Simulation summary

When Zn8SeTe7 [P-42m] is calculated with r2SCAN, the volume is 28 Å³/atom. We ran r2SCAN-L on Mg2HfTiO6 [R3] (-1.5% uniaxial strain along [0001]) and found that its energy relative to the unstrained cell is 2.012 meV/atom and its uniaxial stress, positive in tension is -3.619 GPa. We ran PBEsol on Na$_2$CdGeSe$_4$ [#121] and found that its hole mass (harmonic mean over directions) is 0.885 m_e, its shear modulus (Hill average) is 11.91 GPa, its Young's modulus (Hill average) is 31.42 GPa, its elastic constant C11 is 38.46 GPa and its elastic constant C12 is 25.57 GPa. We ran SOGGA on V$_5$Ga [#65] and found that its volume is 13 Å³/atom.